Experimentally, NiSi2 (Fm-3m) has a formation enthalpy of -86.5 kJ/mol (298 K). When fluorite-type NiSi2 is calculated with DFT (r2SCAN), the formation energy is -0.35 eV atom⁻¹.

We ran r2SCAN+U on the (211) surface of BeCr2O4 (No. 62) and found that its surface energy γ is 2.05 J/m².